Computed values

Compound  Symmetry  Case  Theory  Remark  Workfunction [eV]
rammelsbergite (As$_2$Ni)  -  (100)-oriented surface, 11.7 Å film  PBEsol  -  4.8
Ca2SnGe  -  (010) film, about 9 Å thick (on the ordered crystal's own axes)  HSE06  doubtful: this k-mesh is coarse for a metal  3.5
Cu2TlS2  I4/mmm  (101) surface, 10.7 Å film  WC  -  5.3
AlIr$_2$Si$_2$(10-10) slab  P-3m1, no. 164  3.6 Å film  PBE  -  5.0